{"compound": "bare p(2×2) buckled-dimer (100) surface of germanium modified by adding 1.6 HF per square nanometer", "system": "recoil ejection of GeF from the surface, single trajectory, recoil energy 6.676 eV, whole GeF group kicked along the outward surface normal, 3 Ge–Ge bonds to the surface, group's Ge atom 1.68 Å below the topmost atom, 1.28 nm² cell, 0 K", "method": "r2SCAN molecular dynamics", "instantaneous restoring force experienced by the GeF moiety at time 145.3 fs [eV/Å]": 0.71, "instantaneous restoring force experienced by the GeF moiety at time 179.8 fs [eV/Å]": 0.37, "instantaneous restoring force experienced by the GeF moiety at time 220.3 fs [eV/Å]": 0.23}